amorphous SiO2 with 4.1 OH groups per square nanometer, reaction O-SiH2(NEt2)* → O-SiH3* + EtN=CHMe (β-hydride elimination; following O-H* + SiH2(NEt2)2 → O-SiH2(NEt2)* + HNEt2; the grafted Si is bonded to one O of the surface), periodic surface cell, 1.45 nm²
functional: r²SCAN+rVV10
remark: not checked against measurements; one patch of a glass that a learned potential made
activation barrier: 2.71 eV
reverse barrier (from the adsorbed products): 1.32 eV